Calculated properties

Formula, Case, Theory, Remark, Result
clean (001) face of HfO2 in the monoclinic phase, "C atom (in C2H3O; bonded to 3 H and C) of reacted acetic acid (split into C2H3O (on Hf and O) and OH (on Hf)), coverage 0.95 per nm²", PBEsol ΔSCF on r2SCAN+rVV10 geometries, "its lab check passed, but had no case like this; the surface is metastable, as it has a lower form; other products may be lower", "core-level C 1s binding energy (from the vacuum level of the adsorbate-free surface, calibrated to one measured line) 291.07 eV"
"dehydrated amorphous SiO2 with strained, exposed Si sites and 1.4 free OH/nm²", "C atom (in C3H7O; bonded to H, O and 2 C) of reacted iPrOH (split into C3H7O (on Si) and H (on O)), coverage 0.69 per nm²", r2SCAN ΔSCF on r2SCAN+rVV10 geometries, "its lab check passed, but had no case like this; one small patch, and a learned potential made the glass; the surface is metastable, as it has a lower form; other products may be lower", "core-level C 1s binding energy (from the vacuum level of the adsorbate-free surface, calibrated to one measured line) 292.55 eV"
pristine ruthenium (0001) substrate, "C atom (in CH3; bonded to 3 H, and to 3 Ru of the surface) of reacted AlMe2Cl (split into CH3Al (on Ru), CH3 (on Ru) and Cl (on Ru)), coverage 0.99 per nm²", r2SCAN ΔSCF on r2SCAN+rVV10 geometries, "its lab check passed, but had no case like this; other products may be lower", "core-level C 1s binding energy (from the Fermi level, calibrated to one measured line) 284.11 eV"
O(2×1)/Mo(110) with threefold-hollow adsorption at θ_O = 0.5, "C atom (bonded to H, O and 2 C) of intact adsorbed AlMe2(OiPr), coverage 0.89 per nm²", PBEsol ΔSCF on r2SCAN+rVV10 geometries, "its lab check passed, but had no case like this; at best metastable, as a reacted form is lower", "core-level C 1s binding energy (from the Fermi level, calibrated to one measured line) 286.09 eV"
H-terminated Si(100)-(2×1) (one H per dimer atom), "C atom (in C5H3F6O2; bonded to 3 F and C; one of 2 alike) of reacted hexafluoroacetylacetone (enol) (turned into C5H3F6O2 (with H from the slab, on Si)), coverage 0.85 per nm²", HSE06 ΔSCF on r2SCAN+rVV10 geometries, "its lab check passed, but had no case like this; other products may be lower", "core-level C 1s binding energy (from the vacuum level of the adsorbate-free surface, calibrated to one measured line) 297.25 eV"